Simulation summary

A neutral vacancy on the S sublattice (site 2 of 8) in BePbZn6S8 (space group Cm, no. 8) (32-atom cell, from the pure elements) was studied in GGA-PBEsol, where its formation energy equals 3.3 eV. Within GGA-PBEsol, a (110) slab of Ca3Mg2Al (space group P4/mmm, no. 123) (8.1 Å film) is found to have a density of states within about 0.2 eV of the Fermi level of 0.905 states/eV per atom. AlGa4Sb3Se3 (space group Pmm2, no. 25) was studied in HSE, where its calculated band gap equals 1.1 eV. Within r²SCAN+SOC, Ca substituting for Ba (next to 12 Ag and 6 Au) in Ba2Au5Ag5 (space group Pmmm) (1 in 4) is found to have a density of states within about 0.4 eV of the Fermi level of 0.357 states/eV per atom. A neutral Bi-on-Mo antisite in MoBiO4 (space group Pnc2) (24-atom cell) was studied in r²SCAN+rVV10, where its density of states within about 0.4 eV of the Fermi level equals 0.174 states/eV per atom, its spin polarisation near the Fermi level equals 54.38 %, its net spin moment of the cell equals 0.938 μB and its largest spin moment on one atom equals 0.216 μB. TiTaNb2C3 (space group R3m) was studied in r²SCAN+SOC, where its density of states within about 0.2 eV of the Fermi level equals 0.457 states/eV per atom. A (100) slab of NiTa2O6 (nickel tantalate) (space group P42/mnm, no. 136) (9.5 Å film) was studied in GGA-PBEsol, where its ionization potential equals 6.8 eV. Within r²SCAN, cubic perovskite SrFeO3 (space group Pm-3m) is found to have a lattice constant a of 3.826 Å. In experiments on it, a = 3.868 Å (cubic perovskite, powder, synchrotron XRD).